MoW3O6 (R3) was studied in LDA (remark: doubtful: it includes the strain energy of another functional's geometry), where its mixing energy relative to Mo2O3 and W2O3 in the R-3c structure equals -5.459 meV per atom. ordered Mo1.5W0.5O3 (No. 146) was studied in MS2 (remark: doubtful: it includes the strain energy of another functional's geometry), where its mixing energy relative to Mo2O3 and W2O3 in the R-3c structure equals -8.080 meV per atom.